Computed values

zinc-blende cadmium telluride; r2SCAN+rVV10; ε_s 10.5 [expt.: static permittivity 10.6 (300 K)]
monoclinic violet tungsten oxide; HSEsol; total magnetic moment per atom 0.00 μ_B/atom